Compound, Symmetry, Method, Remark, E_f [eV atom⁻¹], experiment
CaIn2Se4, Aem2, DFT-PBE, doubtful: it includes the strain energy of another functional's geometry, -0.9, -
MgAl2S2Se2, I41md, DFT (LDA), doubtful: it includes the strain energy of another functional's geometry, -1.1, -
TlMn3Fe4O12, C2/m, PBE+U, -, -1.7, -
Ni2Si, Fm-3m, DFT (r2SCAN), -, -0.4, "Ni2Si (anti-PbCl2 type, low-temperature form, Pnma): formation enthalpy -132 kJ/mol (298 K)"
WSn2S6, P-3m1, rVV10, -, -0.5, -
Ta4VC5, R-3m, DFT (r2SCAN), -, -0.7, -
PtPdSi2, Pmn21, DFT-PBE, -, -0.6, -
Ta2NbSbO10, Pmm2, DFT-PBEsol, -, -2.4, -